formula, symmetry, case, theory, result
W₄Pd, Fmmm, -, r2SCAN meta-GGA, lowest optical phonon frequency at Γ (imaginary shown as negative) -61.56 cm-1
Al6P3As2Sb, Pmm2, -, HSEsol, CBM effective mass 0.29 m0
Ti2Rh2Co3Ni, Fmmm, -1.2% uniaxial strain along [001], r2SCAN meta-GGA, first-shell Co bond distance (max.) 2.583 Å; mean transverse normal strain 0.399 %
ZrInSe, P4/nmm, -, r2SCAN meta-GGA, atomic volume 21.9 Å3/atom